{"formula": "2H-WSe2", "sg": "P63/mmc", "case": "N on Se's site next to a vacancy of Se, 2H polytype, at the measured lattice, charge -1, C1 symmetry", "xc": "DFT (PBEsol)", "remark": "the ground state's spin is unsure", "average distance between the defect N atom and 3 neighboring W atoms [Å]": 2.009}
{"formula": "tungstenite (S2W)", "sg": "No. 194", "case": "nitrogen incorporated on the sulfur sublattice (N_S), 2H, expt. lattice, q = -1, defect point group C_3v", "xc": "DFT (PBEsol)", "average distance between the defect N atom and 3 neighboring W atoms [Å]": 2.021}